DFT results

At the PET-OMAD-S (machine-learned potential) level, Ti4TaRu3Cu2 in R3m shows a lowest zone-center optical phonon frequency (negative if imaginary) of 60.29 cm^-1.
At the DFT (r2SCAN) level, Co substituting for B in Mg3BN3 in P4/mmm (1 in 8) (remark: doubtful: the moment doesn't fit the electron count, so bands are partly filled on this k-mesh) shows a total spin magnetic moment of the cell of 1.26 μB and a largest local spin magnetic moment μ_spin of 1.995 μB.
At the DFT (r2SCAN) level, ScAgGa in Immm shows a ΔE_f of -0.44 eV per atom.
At the optB86b-vdW level, a neutral Sb-site vacancy (site 3 of 3) in Al4AsSb3 in I-42m (32-atom cell) (remark: doubtful) shows a total spin magnetic moment of the cell of 0.334 μB and a largest local spin magnetic moment μ_spin of 0.027 μB.
According to DFT (LDA), a freestanding sheet of SbSe2 in R-3m (1 layer) has an electronic density of states near the Fermi level (within about 0.2 eV) of 0.626 states/eV per atom.
According to hybrid DFT (HSE06), TlInF3 (1 1 0) in C2/m (12.5 Å film) has a theoretical minimum direct energy gap of 3.541 eV.
At the DFT (r2SCAN) level, Ba8Ga3FeSe4 in Cm shows a theoretical energy band gap of 0.00 eV.
According to hybrid DFT (HSE06), Ta5Cu (1 1 0) in C2/m (12.8 Å film) has an electronic density of states near the Fermi level (within about 0.2 eV) of 0.712 states/eV per atom.
According to DFT (PBEsol), Fe substituting for Mn in Hf2MnRh in P4/mmm (1 in 8) has an electronic density of states near the Fermi level (within about 0.4 eV) of 0.478 states/eV per atom.
At the DFT (LDA) level, a neutral Mg-site vacancy (site 2 of 3) in MgCdS2 in P3m1 (48-atom cell, from the pure elements) (remark: doubtful: it includes the strain energy of another functional's geometry) shows a formation enthalpy of 6.10 eV.
According to DFT (r2SCAN), Pt2Co3Rh5Ni6 in Fmm2 has a net magnetic moment μ of 1.01 μB/atom.
According to MS-PBEl, Ta substituting for Zr (next to 8 In and 4 Zr) in Zr4AuIn3 in P4/mmm (1 in 16) has an electronic density of states near the Fermi level (within about 0.4 eV) of 0.645 states/eV per atom.